Calculated properties

r2SCAN ΔSCF on r2SCAN+rVV10 geometries run on pristine CoSi₂(111) terminated by a complete Si–Co–Si triple layer, N atom (in C2H6N; bonded to 2 C, and to Si of the surface) of reacted Ta(NMe2)5 (split into C8H24N4Ta (on Co and Si) and C2H6N (on Si)), adsorption density 0.91 nm⁻² (remark: not checked against measurements; other products may be lower) finished: N 1s XPS chemical shift vs. the mean for inequivalent N atoms bonded to 2 C and Ta in gas-phase Ta[N(CH3)2]5 (adsorbate-free surface work function added) = 0.44 eV, initial-state part of the N 1s shift (relative to N bonded to 2 C and Ta in gaseous Ta(NMe2)5, the mean over its unlike such atoms, after adding the adsorbate-free surface's work function) = 2.31 eV, final-state (screening) part of the N 1s shift (relative to N bonded to 2 C and Ta in gaseous Ta(NMe2)5, the mean over its unlike such atoms, after adding the adsorbate-free surface's work function) = -1.87 eV
HSE06 ΔSCF on r2SCAN geometries run on hexagonal La₂O₃ in P3̄m1, N–vacancy complex (N_{O}–V_{O}), charge -1, on the O site with 6 La at 2.73 Å and the O site with 4 La at 2.37 to 2.45 Å, atom: N with 4 La at 2.33 to 2.39 Å and 3 O at 2.97 Å, part of the defect (remark: such values missed their lab check) finished: N 1s core-level shift with respect to N_O in the -1 charge state = -0.06 eV
PBEsol ΔSCF on r2SCAN+rVV10 geometries run on β-Si₃N₄(0001) termination carrying 6.0 NH₂ + 6.0 NH per nm², N atom (in C7H13N2Zr; bonded to 2 C and Zr; accepting an H bond from N) of the adsorbed product of the step N-Zr(C5H5)(NMe2)2* + NH3 → N-Zr(C5H5)(NH2)(NMe2)* + HNMe2 (earlier: ZrCp(NMe2)3 binds at N-H and loses NMe2 as HNMe2), adsorption density 0.67 nm⁻² (remark: not checked against measurements; the product may have lower forms) finished: XPS chemical shift of N 1s relative to nitrogen bonded to 2 C and Zr in gaseous cyclopentadienyl tris(dimethylamino)zirconium = -1.19 eV
HSE06 ΔSCF on r2SCAN geometries run on monoclinic ZrO2 in P21/c, C on O's site next to N on O's site, charge +1, on the O site with 3 Zr at 2.05 to 2.16 Å, atom: N with 1 C at 1.28 Å and 3 Zr at 2.15 to 2.68 Å, part of the defect (remark: such values missed their lab check) finished: N 1s core-level shift with respect to N_O in the -1 charge state = 2.48 eV